Simulation summary

Formula  Symmetry  Case  Functional  Result
4H-carborundum  -  diffusion of interstitial phosphorus, charge state -1  DFT-r2SCAN  migration energy barrier Em parallel to the (0 0 1) plane 1.35 eV; upper bound for the barrier height of long-range 3-D migration 1.98 eV
ordered BaSe0.8S0.2  Immm  (001) facet, terminated by half a layer of BaSe over BaSe, BaSe and BaSe, from the bulk band edges  r2SCAN+rVV10  CBM depth below vacuum 2.34 eV
FeSi-type RuSi  P213  (111) surface, ending in Ru over 3 Si, from the bulk band edges  DFT-r2SCAN  CBM depth below vacuum 4.46 eV
HfZrO4  Pc  Al on Zr's site next to Ti on Hf's site, an ordered alloy  DFT-HSE06  net spin magnetic moment ms at defect charge 0 1 Bohr magnetons; net spin magnetic moment ms at defect charge -1 0 Bohr magnetons; net spin magnetic moment ms at defect charge -2 1 Bohr magnetons; net spin magnetic moment ms at defect charge -3 2 Bohr magnetons
InAgTeS  I2_12_12_1  (101) facet, terminated by Ag over S, from the bulk band edges  DFT-HSE06  CBM depth below vacuum 4.66 eV
Rb2C6O4Br2·2H2O  P21/c  (011) surface, ending in H over Rb, from the bulk band edges  DFT-HSE06  ionisation energy 4.91 eV
full-Heusler GaCrCo2  -  (110) facet, terminated by GaCrCo2 over GaCrCo2  DFT-r2SCAN  sphere-integrated magnetisation of the outermost chromium atoms 2.48 Bohr magnetons; sphere-integrated magnetisation of the outermost cobalt atoms 1.36 Bohr magnetons
defect chalcopyrite zinc gallium sulfide  I-4  aluminum-for-zinc substitution, defect formation energy minimized over growth conditions  r2SCAN with HSE06 band edges  formation energy (EF = Eg/2) -0.12 eV
Na2KBO3  Pmmn  fluorine-for-oxygen substitution, site 2b, x/a = 0.25, y/b = 0.75, z/c = 0.96  r2SCAN with HSE06 band edges  (0/+1) charge transition level above the VBM 3.95 eV; (0/+1) charge transition level below the CBM 0.73 eV; (-1/0) charge transition level above the VBM 4.45 eV; (-1/0) charge transition level below the CBM 0.23 eV
Ti3Y2Si4  P2_1/c  (100) facet, terminated by Si over Y  DFT-r2SCAN  outward displacement of the outermost Si atoms relative to the slab centre -0.13 angstrom
VS3  P2_1/m  (102) facet, terminated by half a layer of S over S, V, S, S, half a layer of S and S  r2SCAN+rVV10  outward displacement of the outermost S atoms relative to the slab centre -0.29 angstrom
Pd5MgAs  P4/mmm  (112) facet, terminated by 2 Pd over MgPdAs  DFT-r2SCAN  surface energy γ 1.33 J/m^2